First-principles data

compound & symmetry & case & functional & remark & Ca site-projected magnetic moment inside the PAW augmentation sphere, defect charge +1 [μB] & Ca site-projected magnetic moment inside the PAW augmentation sphere, defect charge 0 [μB] \\
\hline
3C-SiC & F-43m & Ca on C's site & r²SCAN & the spin is unsure & 0.13 & 0.13 \\